DFT results

## NpMn2Si2 (Immm, orthorhombic)
DFT-r2SCAN results
D_calc: 8.01 g cm⁻³
energy relative to the most stable decomposition products: -87 meV atom⁻¹
E_coh per atom: 4.57 eV per atom
Fermi-level density of states: 0.55 per eV per atom

## GdMoO4 (P2/c, monoclinic)
DFT-PBE results
D_calc: 6.91 g cm⁻³
energy relative to the most stable decomposition products: 52 meV atom⁻¹
E_coh per atom: 6.37 eV per atom
Fermi-level density of states: 0.44 per eV per atom

## PdTeSe (P3m1, trigonal)
r2SCAN+rVV10 results
D_calc: 7.88 g cm⁻³
energy relative to the most stable decomposition products: -4 meV atom⁻¹
E_coh per atom: 3.56 eV per atom
Fermi-level density of states: 0.43 per eV per atom

## LaB3O6 (lanthanum metaborate) (P2_1, monoclinic)
DFT-r2SCAN results
D_calc: 5.01 g cm⁻³
energy relative to the most stable decomposition products: 12 meV atom⁻¹
expt.: LaB3O6 (C2/c): density = 4.2 g/cm³ (single crystal, X-ray density, X-ray diffraction)

## Be14C5N3 (R-3m, rhombohedral)
DFT-r2SCAN results
D_calc: 2.52 g cm⁻³
energy relative to the most stable decomposition products: 143 meV atom⁻¹
E_coh per atom: 5.26 eV per atom
Fermi-level density of states: 0.15 per eV per atom

## KLiSe (P4/nmm, tetragonal)
DFT-PBE results
D_calc: 2.78 g cm⁻³
energy relative to the most stable decomposition products: -35 meV atom⁻¹
E_coh per atom: 2.92 eV per atom

## LiNbN2 (Pnma, orthorhombic)
DFT-r2SCAN results
D_calc: 4.50 g cm⁻³
energy relative to the most stable decomposition products: -47 meV atom⁻¹
E_coh per atom: 5.54 eV per atom

## RuRhAs (P4/nmm, tetragonal)
DFT-r2SCAN results
D_calc: 10.01 g cm⁻³
energy relative to the most stable decomposition products: 149 meV atom⁻¹
E_coh per atom: 5.10 eV per atom
Fermi-level density of states: 0.88 per eV per atom

## Ni4SnSi3 (Pm, monoclinic)
DFT-r2SCAN results
D_calc: 6.93 g cm⁻³
energy relative to the most stable decomposition products: 103 meV atom⁻¹
E_coh per atom: 4.82 eV per atom
Fermi-level density of states: 0.27 per eV per atom

## PaOF2 (P63/mmc)
DFT-r2SCAN results
D_calc: 9.39 g cm⁻³
energy relative to the most stable decomposition products: 44 meV atom⁻¹
E_coh per atom: 6.72 eV per atom

## FeTiF6 (R-3, rhombohedral)
DFT-r2SCAN results
D_calc: 3.31 g cm⁻³
energy relative to the most stable decomposition products: -59 meV atom⁻¹
E_coh per atom: 5.04 eV per atom

## Ti5Rh6Sn6 (R-3m, rhombohedral)
DFT-r2SCAN results
D_calc: 8.09 g cm⁻³
E_coh per atom: 5.12 eV per atom
Fermi-level density of states: 0.66 per eV per atom

## K3PdO3 (P-1)
DFT-r2SCAN results
D_calc: 3.61 g cm⁻³
energy relative to the most stable decomposition products: 11 meV atom⁻¹
E_coh per atom: 3.34 eV per atom

## Ca3TlN (Pm-3m)
DFT-PBE results
D_calc: 4.64 g cm⁻³
energy relative to the most stable decomposition products: 23 meV atom⁻¹
E_coh per atom: 3.23 eV per atom
Fermi-level density of states: 0.64 per eV per atom

## Cs3Cd2Tl10 (I4mm, tetragonal)
DFT-r2SCAN results
D_calc: 8.20 g cm⁻³
energy relative to the most stable decomposition products: 26 meV atom⁻¹
E_coh per atom: 1.78 eV per atom
Fermi-level density of states: 0.55 per eV per atom

## Ba2CuAgBi2 (P-6m2)
DFT-HSE06 results
D_calc: 7.36 g cm⁻³
energy relative to the most stable decomposition products: 13 meV atom⁻¹